Calculated properties

Rh3In3Ga (R-3m), Ag substituting for In, 16.7% Ag
functional: DFT (LDA)
near-Fermi-level density of states (DOS, window half-width ≈ 0.4 eV): 0.477 states/eV per atom

rhombohedral Hf2GeSb (R3m), point defect Bi_Sb, on 1 of 13 sublattice sites
functional: r²SCAN+SOC
near-Fermi-level density of states (DOS, window half-width ≈ 0.4 eV): 0.477 states/eV per atom